First-principles data

When the band of the antisymmetric Al-O stretch of O bonded to three Al and Hf (mixed with the skeletal bend at Al bonded to six O; one mode per cell) at the reacting site after the step HfCl4 → HfCl3* + Cl* on (0001)-oriented α-Al₂O₃ with a bare surface (1.4 nm² cell) is calculated with rev-vdW-DF2 (remark: not checked against measurements; the product may have lower forms), the surface-normal component of the infrared intensity per cell is 35 km/mol.
When the fcc Cu Σ27(115)[1-10] symmetric tilt grain boundary with a solute Ag atom (substituting on the most open Cu site, one solute atom per 1.00 nm²) is calculated with r2SCAN (remark: this method missed its lab check), the ΔE_seg (bulk Cu substitutional reference, negative = exothermic segregation) is -0.49 eV.
We ran r2SCAN-D4//ωB97X-D3(BJ) on the reaction CrOF(g) + e⁻ → CrO⁺(g) + F⁻(g) + e⁻ (remark: not checked against measurements) and found that its 0 K thermochemical limit for the reaction is 10.81 eV.
When the loss of Cl⁻ from MnO₂Cl on gas-phase electron attachment to leave neutral MnO₂ is calculated with B2GP-PLYP-D3(BJ)//ωB97X-D3(BJ) (remark: not checked against measurements; a ground state's spin is unsure; spin-contaminated), the 0 K thermochemical limit for the reaction is 0.14 eV.